Calculations on one nickel atom on an unsupported 1H-MoSe$_2$ monolayer with a pair of selenium vacancies stacked directly above one another in the two faces with rev-vdW-DF2 on r2SCAN+rVV10 geometries (remark: the same calculation in r2SCAN+rVV10 missed its lab check; the top is a crossing of two electronic states) yield a ΔE$_{TS}$ for atom permeation, referenced to the gas-phase atom of -2.74 eV and an energy relative to an adatom on the pristine sheet at the transition state for passing through of 0.27 eV.

With r2SCAN+rVV10, we obtain for pseudomorphic Ni on Nb(110) (3 monolayers) a surface work function of 4.42 eV, a nearest-neighbour distance between first-layer atoms and substrate Nb atoms of 2.51 Å, a Bader partial charge per atom in the first layer of -0.41 e, an absolute Hirshfeld spin moment per atom of the top layer of 0.85 μB and an ε$_d$ − E$_F$ (top layer) of -1.46 eV.

With rev-vdW-DF2 on r2SCAN+rVV10 geometries, we obtain for one Ag atom on free-standing pristine monolayer 1T-TiS2 (remark: not checked against measurements) a ΔE‡ for passage through the sheet, relative to the landing site of 2.69 eV.

With r2SCAN+rVV10, we obtain for the reaction SiH2I2 → SiH2I* + I* at a full inhibitor layer of aniline (bound by aniline → C6H6N* + ½ H2; 4.5 per nm²), less one molecule per cell, on TiN(100) (clean surface) (supercell area of 1.78 nm²) (remark: an unconfirmed saddle) a reacting Si-I distance at the transition state of 2.78 Å and a reacting I-Ti distance at the transition state of 2.97 Å.